Calculated properties

amorphous InGaZnO4 (cooled at 3 K/ps), O atom (bonded to 1 In, 1 Ga and 1 Zn; to 2 Ga and 1 Zn without the defect; 2.72 Å from the defect) at an O vacancy holding two H (charge +2; as one H on metal and a hydroxyl; the missing O was bonded to 1 In, 1 Ga and 1 Zn; nearest metals In at 2.0 Å, Ga at 2.0 Å, Zn at 2.5 Å, Zn at 2.9 Å and Ga at 2.9 Å) by r2SCAN meta-GGA (remark: not checked against measurements; a learned potential made the glass; without the cell's charged background, about 0.2 eV higher per unit of positive charge; with the core hole its sign may differ) => O 1s binding energy shift without final-state effects, relative to the O average in the defect-free film 0.13 eV, initial-state oxygen 1s core-electron binding energy minus that of the same atom without the defect 0.52 eV